According to r2SCAN+rVV10, B–N glass (50 at.% B and 50 at.% N, 2.735 g/cc) (remark: a learned potential made the glass; this method failed its lab check; its conductivities tend to be low) has a κAF(600 K) of 2.98 W/mK.

According to r2SCAN+rVV10, Zn0.64Ge0.3In0.06O1.33 glass (remark: a learned potential made the glass) has a Cahill minimum lattice thermal conductivity at room temperature of 0.95 W/mK, a Cahill-Pohl lower limit to the thermal conductivity at high T of 1.1 W/mK, a compressional wave velocity of 5.03 km/s and a shear wave speed of 2.50 km/s.